compound; case; functional; shortest intracluster Mo–Mo distance [Å]; nearest-neighbour distance to surface O [Å]; overall charge state of the cluster from Bader charge analysis [e]; Hirshfeld net spin population N↑ − N↓ of the cluster [μB]; metal–support adhesion energy of the whole cluster, with the free cluster held in its adsorbed shape (positive if bound) [eV]
adsorbed molybdenum cluster of 6 atoms on clean monoclinic ZrO2(-111); lowest-energy flat-lying configuration; r2SCAN+rVV10; 2.12; 2.04; 0.93; 0.1; 7.98